Simulation summary

r²SCAN+rVV10 predicts that a gain peak (mostly the C-H stretch of CH2 bonded to C and N; the higher in wavenumber of 2 such) in the infrared difference spectrum (after less before, reacting groups only, field normal to the surface, 20 cm-1 line width) of the step O-H* + SiMe3(NC4H8) → O-SiMe2(NC4H8)* + CH4 on amorphous SiO2 with 4.1 OH per nm² (1.5 nm² cell) (remark: not checked against measurements; one small patch, and a learned potential made the glass; the product may have lower forms) has an infrared intensity gained (per cell, as that of one line of the same height) of 8.6 km/mol.
r²SCAN+rVV10 gives a gain peak (mostly the antisymmetric C-H stretch of CH3 bonded to C) in the infrared difference spectrum (after less before, reacting groups only, field normal to the surface, 20 cm-1 line width) of the step O-AlMe(OiPr)* + H2O → O-Al(OH)(OiPr)* + CH4 (earlier: AlMe2(OiPr) monomer binds at O-H and loses Me as CH4) on amorphous InGaZnO4 with 6.9 OH per nm² (1.2 nm² cell) (remark: not checked against measurements; one small patch, and a learned potential made the glass; the product may have lower forms) an infrared intensity gained (per cell, as that of one line of the same height) of 1.8 km/mol.
r²SCAN+rVV10 predicts that a gain peak (mostly the N-H stretch of NH bonded to N and two Rh) in the infrared difference spectrum (after less before, reacting groups only, field normal to the surface, 20 cm-1 line width) of the step N2H4 → NHNH2* + H* (N2H4 dissociates at a bond to H) on Rh(111) with no preadsorbed species (1.0 nm² cell) (remark: not checked against measurements; the product may have lower forms) has an infrared intensity gained (per cell, as that of one line of the same height) of 4.1 km/mol.
r²SCAN+rVV10 gives a gain peak (mostly the Si-H stretch of SiH bonded to Ge and two Si) in the infrared difference spectrum (after less before, reacting groups only, field normal to the surface, 20 cm-1 line width) of the step GeH4(g) → GeH3* + H* (at two bonded surface atoms (bare Ge and bare Ge)) on (110)-oriented silicon with hydrogen surface termination outside the reaction site (1.3 nm² cell) (remark: not checked against measurements; the product may have lower forms) an infrared intensity gained (per cell, as that of one line of the same height) of 8.6 km/mol.